Simulation summary

[rev-vdW-DF2//r2SCAN+rVV10] hexagonal La2O3(0001) dosed from the pristine state to 3.3 adsorbed HF per nm², removal of one surface atom as LaF3(g), cell area 1.20 nm² (remark: not checked against measurements; a rebuilt layer, which a real surface needn't reach; an upper bound): minimum removal energy over the sites sampled, any ligands coming from the surface = 8.09 eV
[r2SCAN] hexagonal TaB2 (tantalum boride) [P6/mmm, hexagonal], interstitial Sb (Sb_{i}) diffusion: net atomic charge of Sb from Bader analysis, lowest-energy state = -0.14 e, local magnetic moment on Sb in the most stable configuration = 0 μB, ground-state relaxation volume = 35.8 Å3, shortest Sb-B distance in the lowest-energy state = 2.39 Å, shortest Sb-Ta distance in the lowest-energy state = 2.57 Å
[HSE06-D3(BJ)//r2SCAN+rVV10] LaF3(0001), ligand transfer F* + Zn(C2H5)2 → C2H5* + ZnF(C2H5), which hands C2H5 to a top La atom (originally bonded to 9 F), 1.33 nm² cell (remark: r2SCAN+rVV10 missed its lab check on barriers; a lower path may exist; the barrier may be largely the molecule's release from another site): activation barrier relative to the adsorbed state = 1.75 eV, ETS relative to the separated reactants = 0.91 eV, energy barrier of the back reaction from the adsorbed products = 0.22 eV, max_(i<j) (Ej − Ei) along the reaction path, including desorption = 2.55 eV
[rev-vdW-DF2//r2SCAN+rVV10] initially bare InP(110), after adsorbing 1.4 Cl per nm², reaction HCl(g) → Cl(surface) + 1/2 H2(g), 1.47 nm² cell (remark: r2SCAN+rVV10 missed its lab check on metals; a rebuilt layer, which a real surface needn't reach): average reaction energy from zero to this coverage = -0.83 eV
[r2SCAN on r2SCAN+rVV10 geometries] a-Al2O3 functionalized with OH at 7.2 groups/nm², surface O atom (bonded to 2 Al, and to Zr of the adsorbate; 0.7 Å below the adsorbate-free surface's top heavy atom) beside reacted Zr(NMe2)4 (turned into C8H25N4Zr (with H from the slab, on O)), adsorbed at an areal density of 0.45/nm² (remark: one small patch, and a learned potential made the glass; the surface is metastable, as it has a lower form; other products may be lower): Bader charge on O in the ground state = -1.56 e, final-state Bader charge of O, including the core-hole charge = -0.90 e
[r2SCAN] amorphous InZnO_x (In/Zn = 5/1), In atom (bonded to 5 O; 3.88 Å from the defect) at an O vacancy holding one H (charge +1; as H on metal; the missing O was bonded to 2 In and 1 Zn; nearest metals Zn at 1.9 Å, In at 2.2 Å, In at 2.6 Å, Zn at 2.7 Å and In at 3.3 Å) (remark: such values missed their lab check, which had only other elements; a learned potential made the glass; includes a lasting rearrangement of the glass; the sign means little, as η is near 1): C_Q(¹¹⁵In) = -194 MHz, asymmetry parameter η of the electric field gradient tensor = 0.97
[r2SCAN-D4/SMD//B3LYP-D4] hydrolysis of the Si–F bond in Si(SiH3)3–F (a cluster model of halogen-etched silicon) in aqueous solution, 4 additional explicit water molecules, pure water, associative mechanism (remark: this method missed its lab check; no saddle was found, so a constrained structure stands in for it): G(TS1) − G(separated reactants) for Si–O formation at 25 °C = 42.9 kJ mol⁻¹
[HSE06] diamond cubic Si, As–Se defect pair (As_{Si}–Se_{Si}), charge 0, spin 1/2, about C3v symmetry, nucleus: Si with 3 Si at 2.33 to 2.34 Å and 1 Se at 2.41 Å, with the most spin, mean of 3 alike (remark: probably depends on the cell's size; the isotropic part lacks core polarization): Si-29 contact hyperfine constant = -27.6 MHz, anisotropic part b of the silicon-29 hyperfine interaction (where A∥ = a + 2b) = -11.5 MHz
[r2SCAN+rVV10] pristine Mo(110), band of the umbrella of CH3 bonded to C (mixed with the antisymmetric deformation of CH3 bonded to C; the higher in wavenumber of 2 such; one mode per cell) at the reacting site after the step ZnEt2 → ZnEt* + Et*, simulation cell of 1.1 nm² (remark: the product may have lower forms): weight of the assigned motion in the band = 47 %
[LAK + Landauer transport] carbon interstitial in an asymmetric Σ27 CSL boundary of fcc iridium, misorientation angle 35.4°, boundary planes (1 -4 1)/(-11 -4 5), position 1 in the MLIP stability order of 148 sites (most stable = 1), coverage of 1.06 solute atoms per nm² (remark: the same calculation in r2SCAN missed its lab check on pure metals' clean boundaries): segregation-induced change in GB specific resistance = 0.031 fΩ m², resistance–area product (RA) = 0.680 fΩ m², 1 − T̄ for electrons incident from the (1 -4 1) grain (T̄ = mean transmission probability) = 58.1 %, 1 − T̄ for electrons incident from the (-11 -4 5) grain (T̄ = mean transmission probability) = 57.3 %, specific Landauer conductance (per unit area) = 0.8476 ×10¹⁵ S/m²
[HSE06-D3(BJ)//r2SCAN+rVV10] Ge(100)-(2×1) surface with one OH and one H per dimer (all OH on the same side of the dimer row), etch step (*Ge)2(*GeH)Ge(OH) + HF(g) → (*Ge)2(*GeH)GeF + H2O(g) (HF replacing OH), at the Ge that loses its 1.80 Å bond, starting from O at 1.80 Å and Ge at 2.44, 2.45, 2.52 Å, 1.28 nm² surface cell (remark: its k-points omit Γ, so the gap may be too wide): theoretical initial thin-slab band gap including surface states = 1.77 eV, position of the slab's highest filled level prior to reaction, with the vacuum level set to zero = -5.31 eV, E_LUMO (slab, before reaction, vs. vacuum) = -3.54 eV, theoretical gap between the highest occupied and lowest unoccupied levels of the thin slab at the TS, including surface states = 1.77 eV, theoretical E_LUMO − E_HOMO of the reacted thin slab (surface states counted, any gas product removed) = 1.76 eV, highest occupied orbital energy ε_HOMO of the slab relative to E_vac (post-step, any volatile product removed) = -5.58 eV
[HSE06] F-for-O substitution in amorphous In-Zn oxide with 1 In to every 1 Zn, site-averaged (remark: a learned potential made the glass; not checked against measurements; the sites that gave a value needn't be typical; some of the neutral vacancies are shallow in r2SCAN, and may ionise in a larger cell): Fermi level, counted upwards from the conduction band minimum, at which the ion takes two electrons and parts into a neutral O vacancy and a distant ion (charge +1) = 0.73 eV
[DD-r2SCAN] cubic MgO (magnesium oxide) [Fm-3m, cubic], Co dopant on a Mg site, net spin moment: 3 μB for charge 0, 2 μB for charge -1: (0/−) defect level above the top of the valence band = 6.50 eV, (0/−) defect level below the bottom of the conduction band = 2.12 eV
[RPBE ΔSCF on r2SCAN+rVV10 geometries] clean NiSi(010) slab (Miller indices referred to the Pnma cell with b shortest), Si atom (bonded to 2 H, and to 2 Ni and Si of the surface) of intact adsorbed SiH2, adsorbed at an areal density of 0.89/nm² (remark: not checked against measurements; the thin slab distorts; the surface is metastable, as it has a lower form; at best metastable, as a reacted form is lower; a bond of the surface opens): work-function-corrected Si 2p3/2 binding energy shift vs. Si with 2 bonded H neighbours in SiH2 vapour (Φ of the adsorbate-free surface added) = -4.40 eV
[r2SCAN molecular dynamics] rearranged form of fluorinated β-Ga2O3(010), with terminal F and bridging F, recoil ejection of GaF from the surface, outward-normal kick to the whole GaF group incl. shared ligands, 2 Ga-O, 3 Ga-F and 1 F-Ga bonds to the surface, Ga 1.57 Å below the highest atom, 1.37 nm² cell, 0 K, one trajectory, 14.49 eV recoil: PE gain (t = 112.87 fs) = 8.67 eV, PE gain (t = 143.93 fs) = 8.68 eV, PE gain (t = 164.51 fs) = 9.11 eV, PE gain (t = 185.03 fs) = 8.37 eV, PE gain (t = 211.72 fs) = 9.81 eV
[HSE06 (partly with r2SCAN force constants) + T-matrix and Boltzmann transport] monoclinic O2Zr [P2_1/c, monoclinic], In dopant on a Zr site, charge state -1, free-carrier scattering neglected, defect concentration 1 × 10²⁰ cm⁻³, T = 300 K, RTA (remark: the same calculation in r2SCAN missed its lab check on dopants that give free carriers; the defect's scattering is probably a little low; the host's anharmonic force constants fit less well than usual): MFP at the 50% point of the phonon thermal conductivity accumulation function = 26 nm
[r2SCAN] zincblende GaSb, Na dopant on a Ga site, net charge -2, off-centre Na in the optimised geometry, akin to an interstitial with an adjacent vacancy: Na–Sb distance (7th nearest Sb among the neighbors of Na and of its original site) = 4.58 Å, Na–Sb bond-stretching force constant (7th closest Sb atom among the neighbours of Na and of its original site) = 0.1 eV/Å²
[optB86b-vdW on r2SCAN geometries] RhAl [Pm-3m], Ir migration by the vacancy mechanism, starting from Ir on Al's site and a vacancy of Al, whose lowest pair has Ir moved to Rh's site, rich limits set by the pure elements or spontaneous vacancies, ignoring other compounds (remark: the same calculation in r2SCAN missed its lab check; an upper bound; diffusion in real samples may be far faster): diffusion activation energy at the equilibrium vacancy concentration under Rh-rich conditions = 1.88 eV, diffusion activation energy at the equilibrium vacancy concentration under Al-rich conditions = 3.61 eV
[r2SCAN molecular dynamics] Si0.5Ge0.5(100)-2×1 passivated with one chlorine atom per dimer atom, one impact of a neutral 15 eV Ar atom, incident along the surface normal, aim point 0.1 Å from the topmost Si, trajectory 0.64 Å from Cl (1.9 Å above the top) and 0.10 Å from a top Si, T = 0 K, depth measured down from the topmost host atom (negative above) (remark: one trajectory, not a mean): depth of the projectile at t = 1.3 fs = -5.58 Å, depth of the projectile at t = 8.9 fs = -4.93 Å, depth of the projectile at t = 16.6 fs = -4.28 Å, depth of the projectile at t = 25 fs = -3.64 Å, depth of the projectile at t = 29.2 fs = -3.40 Å, depth of the projectile at t = 40.7 fs = -3.08 Å
[HSE06] rhombohedral AlLaO3, Sn dopant on an Al site, ground-state structure at each charge state q (remark: rough, as the host's stress is far from linear; not checked against measurements): trace of the relaxation volume tensor for q = -1, EF at the VBM = 24.0 Å3, relaxation volume of the defect with charge -1, electron chemical potential at the CBM = 25.4 Å3, dE_f/dε_∥ ((001) biaxial strain, tension positive, charge state -1, EF = E_VBM) = -538 meV/%, minimum ∂E_form/∂ε over orientations, uniaxial tension along [100] with lateral relaxation, charge state -1, Fermi level at Ev = -341 meV/%, formation energy change per unit tensile strain under [100] uniaxial stress, highest value over orientations, q = -1, EF at the valence band maximum = -8 meV/%
[LAK on r2SCAN geometries] amorphous InGaO_x (In/Ga = 1/2), Ga atom (bonded to 5 O; 3.58 Å from the defect) at interstitial H (charge -1; as H on metal; nearest metals Ga at 1.7 Å, Ga at 1.9 Å, In at 3.3 Å, Ga at 3.4 Å and Ga at 3.4 Å) (remark: such values missed their lab check; a learned potential made the glass; usually not the lowest form at this charge): ⁷¹Ga NMR quadrupolar coupling parameter C_Q = 19.8 MHz
[ωB97X-D3(BJ)] gas-phase formation of WO(CH3O)2F2 and HF from WO(CH3O)F3 and CH3OH by protonolysis: W-O distance (new bond, first product) = 1.86 Å, MBO of the newly formed W–O bond in product 1 = 1.12, Hirshfeld partial charge on the W atom of the first product = 0.92 e, new H–F bond length in the second product = 0.93 Å, Mayer bond order of the new H-F bond in the second product = 0.97
[r2SCAN+rVV10] CO2 on aminated m-HfO2(001) with 3.8 nm⁻² of bridging NH2 and 3.8 nm⁻² of bridging OH, molecular adsorption, coverage 0.95 nm⁻² (remark: the surface is metastable, as it has a lower form; at best metastable, as a reacted form is lower in r2SCAN+rVV10): net Bader charge of the adsorbate = -0.25 e, shift in the local vacuum level above the surface upon adsorption = 1.06 eV
[HSE06] CaF2 [Fm-3m], Br on F's site (remark: the host's gap may be too narrow): (2+/0) defect level above the top of the valence band = 2.29 eV, (2+/0) defect level below the bottom of the conduction band = 7.15 eV
[r2SCAN] a-In–Ga–Zn–O with cation ratio In:Ga:Zn = 3:1:1, O atom (bonded to 3 In and 1 Zn; 3.33 Å from the defect) at interstitial H (charge -1; as H on metal; nearest metals Zn at 1.6 Å, In at 1.9 Å, In at 3.0 Å, In at 3.4 Å and In at 3.5 Å) (remark: such values missed their lab check; a learned potential made the glass; usually not the lowest form at this charge): C_Q(¹⁷O) = 2.57 MHz, asymmetry parameter η of the electric field gradient tensor = 0.43
[r2SCAN] amorphous In-Zn oxide (In:Zn = 1:2), O atom (of a hydroxyl; neighbours Zn at 2.07 Å (which has 4 O), In at 2.17 Å (5 O), Zn at 2.21 Å (4 O); H at 0.974 Å; 0.97 Å from the defect) at an O vacancy holding two H (charge +2; as one H on metal and a hydroxyl; the missing O was bonded to 2 In and 2 Zn; nearest metals In at 2.1 Å, Zn at 2.1 Å, Zn at 2.4 Å, In at 2.8 Å and Zn at 3.0 Å) (remark: not checked against measurements; a learned potential made the glass; without the cell's charged background, about 0.2 eV higher per unit of positive charge; with the core hole its sign may differ): initial-state contribution to the O 1s binding energy shift from the average over O atoms in the defect-free film = 1.05 eV, O 1s binding energy shift in the initial-state approximation, relative to the same atom without the defect = 1.50 eV
[rev-vdW-DF2] reaction Sc(N(CH3)2)3* → Sc(CH3NCH2)(N(CH3)2)2* + H* on Al/Sc-terminated Al3Sc(111) precovered with 3.4 N(CH3)2 per nm², A = 2.03 nm² (remark: the surface itself rearranges; the layer rearranges into a higher form than its reference, and a lower one may exist): stretched C-H bond length in the TS geometry (bond breaking) = 1.96 Å, rigid-slab imaginary frequency at the first-order saddle point, given as a positive number = 285 cm-1, net adsorbate charge at the transition state from Bader analysis = -0.86 e, zero-point energy contribution to the forward activation barrier = -0.17 eV
[optB88-vdW//rev-vdW-DF2] reaction Rh(EtCp)(chd)* → Rh(cyclo[C(CHCH3)CHCHCHCH])(chd)* + H* on Rh(211) precovered with 7.9 NH per nm², 1.78 nm² cell, chd: 1,3-cyclohexadiene (remark: the same calculation in rev-vdW-DF2 missed its lab check on clean surfaces' barriers; it binds differently on the clean surface): ΔETS relative to the clean surface (gas-phase reference for both) = 3.00 eV
[HSE06+D3(BJ)] near-interface Mo vacancy in the amorphous SiO2/monolayer MoS2 stack, in monolayer MoS2, 3.1 Å from interface 2, coordinated by 6 S (remark: one site in one model; the carrier is trapped on other atoms nearby; this method missed its lab check): A_iso(95Mo) of the atom with the highest spin population, q = -1 = 51.6 MHz
[HSE06 (relaxed in HSE06) + transition-state theory with r2SCAN prefactors] molecular O2 interstitial defect in a-InGaZnO4 cooled at a rate of 270 K ps⁻¹, void-adjacent site average (remark: a learned potential made the glass; not checked against measurements; it may sooner change its charge at most sites; a lower hop is often missed; one hop doesn't show how mobile it is): log10 of the hop frequency (s⁻¹) of O2 over its lowest migration barrier at 100 °C, q = 0 = -9.7, log10 of the hop frequency (s⁻¹) of O2 over its lowest migration barrier at 250 °C, q = 0 = -3.5, log10 of the hop frequency (s⁻¹) of O2 over its lowest migration barrier at 400 °C, q = 0 = -0.1
[LAK ΔSCF on r2SCAN geometries] amorphous InZnO_x (In/Zn = 2/1), nearest metal to an H on metal at an O vacancy holding one H (charge -1; with two electrons trapped on metals) (remark: not checked against measurements; a learned potential made the glass; without the cell's charged background, about 0.2 eV higher per unit of positive charge; most sites may ionize in a larger cell; some sites aren't minima in HSE06; some sites include a lasting rearrangement of the glass; most sites are probably less stable than at charge +1): In 3d XPS binding-energy shift from the element's average in the defect-free film (mean over 12 In-occupied sites) = 0.00 eV, In 3d BE shift vs. the defect-free film's In mean (lowest of 12 In sites) = -0.25 eV, highest indium 3d binding-energy shift among the 12 sites occupied by indium, with that element's mean in the defect-free film taken as zero = 0.34 eV, site-averaged indium 3d core-electron binding energy shift (ΔCEBE) for the 7 sites bonded to 4 oxygen and 1 hydrogen atoms, relative to the indium mean in the defect-free film = 0.04 eV, site-averaged indium 3d core-electron binding energy shift (ΔCEBE) for the 4 sites bonded to 5 oxygen and 1 hydrogen atoms, relative to the indium mean in the defect-free film = -0.02 eV, Zn 2p XPS binding-energy shift from the element's average in the defect-free film (mean over 8 Zn-occupied sites) = 0.21 eV
[HSE06] As dangling bond (backed by one As, one Ga and one In) with added S near the interface of Al2O3 on As-terminated In0.5Ga0.5As(001), 0.9 Å below the upper Al2O3/As-terminated In0.5Ga0.5As(001) interface (interface 1), in the In0.5Ga0.5As (remark: one site in one model; the site was built around H, so may be tight; a lower structure may be missing; the passivant also bonds to other atoms; not checked against measurements): binding energy of S relative to a free S atom (positive if bound), charge state -1 before and after binding = 3.81 eV, energy cost of removing the bound S as a free atom with EF at mid-gap of In0.5Ga0.5As = 3.81 eV, S binding energy relative to the gas-phase atom (positive when bound, electron chemical potential at the In0.5Ga0.5As CBM) = 3.81 eV